Simulation summary

Formula	Symmetry	System	Method	Remark	Result
lacunar spinel Ta₄GaSe₈	-	r²SCAN geometry	r2SCAN + spin-orbit coupling	-	product ρλ of resistivity and mean free path (constant mean free path) 60.1 ×10⁻¹⁶ Ω m²
H-terminated Si(001)-(2×1) except at the reaction site	-	reaction SiH3Cl(g) → SiH3* + Cl* (dissociative adsorption) at neighbouring atoms of two dimers in one row (bare Si and bare Si), surface supercell of 2.36 nm²	r2SCAN+rVV10	-	zero-point correction to the activation barrier (from the adsorbed state) -0.02 eV; zero-point correction to the transition-state energy (relative to the separated reactants) 0.00 eV; zero-point correction to the adsorption energy before reaction 0.02 eV; zero-point correction to the reaction energy (from the separated reactants to the product) 0.02 eV
XeF₂(ads) on Si₀.₅Ge₀.₅(100)-(2×1)-H, with two H per dimer, one on each atom	-	coverage 0.82 per nm², reacted: split into Xe (unbound), F (on Si) and F (on Ge), 2 Xe-F bonds opened	r2SCAN+rVV10	not checked against measurements; one random arrangement of the alloy; other products may be lower	reactive adsorption energy from the gas (negative if exothermic) -5.90 eV
amorphous GaZnO_x (Ga/Zn = 1/2)	-	12 O atoms (those within 4 Å of the defect) at an O vacancy (charge +2; the missing O was bonded to 4 Zn; nearest metals Zn at 2.1 Å, Zn at 2.4 Å, Zn at 2.5 Å, Zn at 2.9 Å and Ga at 3.0 Å)	r2SCAN meta-GGA	not checked against measurements; a learned potential made the glass; includes a lasting rearrangement of the glass; without the cell's charged background, about 0.2 eV higher per unit of positive charge	mean initial-state O 1s binding-energy shift (relative to the same atoms without the defect) 0.21 eV
reaction iPr-amd* → CH3CH(CH2)NC(CH3)NCH(CH3)CH3* + H* on Al-terminated θ-CuAl2(001)	-	iPr-amd: N,N'-diisopropylacetamidinate	optB88-vdW//rev-vdW-DF2	not checked against measurements	reaction energy (each species adsorbed separately) 0.13 eV
glassy InGaZnO₄	-	Ga atom (bonded to 4 O; 2.36 Å from the defect) at an O vacancy (charge +2; the missing O was bonded to 3 In and 1 Ga; nearest metals In at 2.2 Å, Ga at 2.4 Å, In at 2.4 Å, In at 2.6 Å and Ga at 3.4 Å)	r2SCAN meta-GGA	not checked against measurements; a learned potential made the glass; without the cell's charged background, about 0.2 eV higher per unit of positive charge; with the core hole its sign may differ	initial-state Ga 1s binding-energy shift (relative to its element's mean in the defect-free film) 0.70 eV; initial-state Ga 1s binding-energy shift (relative to the same atom without the defect) 0.38 eV
SiI₂_ads → SiI_ads + I_ads on silicon-terminated CoSi₂(111)	-	-	harmonic transition-state theory on rev-vdW-DF2	this method missed its lab check on barriers	log10 of the forward rate constant in s⁻¹ (200 °C) 10.9; log10 of the forward rate constant in s⁻¹ (300 °C) 11.2; log10 of the forward rate constant in s⁻¹ (400 °C) 11.4; log10 of the backward rate constant in s⁻¹ (300 °C, per site at unit coverages) 7.7; log10 of the reaction probability per collision from the gas (300 °C) 0.0
the gas-phase dissociation MoO2Cl(OiPr) → MoO2Cl + OiPr	-	-	r2SCAN-D4//ωB97X-D3(BJ)	not checked against measurements	bond dissociation energy at 0 K 4.32 eV
hydroxylated monoclinic HfO2(-111), with 2.3 terminal OH, 2.3 bridging OH and 2.3 H2O per nm²	-	etch step *Hf + *OH + HBr(g) → *Hf-Br + H2O(g) (HBr turning OH into H2O), 1.31 nm² cell	HSE06-D3(BJ)//r2SCAN+rVV10	not checked against measurements	reaction energy (from the separated reactants to the separated products) -0.71 eV; reaction energy (from the separated reactants to the adsorbed products, before desorption) -1.78 eV; desorption energy of the gaseous product 1.07 eV
zinc-blende GaAs	F-43m	F on As's site, in its lowest form at each charge	DD-r2SCAN	-	transition level above valence band (+2/0) 0.48 eV; pressure coefficient of the transition level's height above the valence band (+2/0) -66 meV/GPa; pressure coefficient of the transition level's depth below the conduction band (+2/0) 180 meV/GPa
surface dissociation step CoH(PF₃)₂* + * → Co(PF₃)₂* + H* on Co/Si-terminated CoSi(100)	-	-	RPBE//rev-vdW-DF2	-	activation barrier from the adsorbed reactant 0.44 eV
β-Si₃N₄	-	Cr_Si defect, charge +1, spin 1/2, about Cs symmetry, nucleus: Si with 4 N at 1.72 to 1.76 Å, 2.96 Å from the atom with the most spin, mean of 2 alike	DD-PBE0 on HSE06 geometries	the isotropic part lacks core polarization	isotropic ²⁹Si hyperfine coupling a -19.0 MHz; axial ²⁹Si hyperfine coupling b (A∥ = a + 2b) -1.81 MHz
F diffusion from a deeper to a shallower site at Al/Ir-terminated IrAl(110)	-	fluorine at 2.0 atoms per nm², moving from its lowest energy minimum at depths of 2.15 to 4.3 Å to its lowest at depths up to 2.15 Å	rev-vdW-DF2 + harmonic transition-state theory	not checked against measurements; almost no barrier, so only a formal rate	log10 of the rate constant in s⁻¹ (200 °C) 12.6; log10 of the rate constant in s⁻¹ (300 °C) 12.6; log10 of the rate constant in s⁻¹ (400 °C) 12.7
hydrogenated amorphous silicon carbonitride (a-SiCN:H, 21 at.% H, Si₄₆N₃₂C₂₆H₂₈ cell)	-	reaction Si-N + NH3 → Si-NH2 + H-N of one molecule with one Si-N bond, for one typical Si–N bond of length 1.81 Å, Si bound to 3 N and 1 C, departing N bound to 3 Si, Si–N–Si angles of 113° and 121° to this bond	transition-state theory on r2SCAN+rVV10	not checked against measurements; the glass is a bond-switching model; other bonds change too; rough, as the saddle's unstable mode wasn't resolved; the search may have missed a lower form; no tunnelling or back reaction	log10 of the prefactor in s⁻¹ (including the zero-point term, 25 °C) 12.6; log10 of the prefactor in s⁻¹ (including the zero-point term, 400 °C) 12.3; log10 of the prefactor in s⁻¹ (including the zero-point term, 900 °C) 12.2
clean Al(100)	-	cell area 1.27 nm²	rev-vdW-DF2//r2SCAN+rVV10	-	work function 4.44 eV
tetragonal Os₄LaB₄	#86	r²SCAN geometry	HSE06 hybrid DFT	-	ballistic conductance per area (across the (001) plane) 0.395 ×10¹⁵ S/m²; ballistic conductance per area (across the (100) plane) 0.341 ×10¹⁵ S/m²; ballistic conductance per area (across the (110) plane) 0.346 ×10¹⁵ S/m²; ballistic conductance per area (across the (101) plane) 0.386 ×10¹⁵ S/m²; ballistic conductance per area (across the (111) plane) 0.379 ×10¹⁵ S/m²